DFT results

r2SCAN gives Mg5Mn5Ni2O7 in P4/mmm a density ρ of 5.15 g/cm^3, a ΔE vs. competing phases of 44 meV atom⁻¹, a cohesion energy of 4.82 eV atom⁻¹ and a N(E_F) of 0.15 per eV per atom.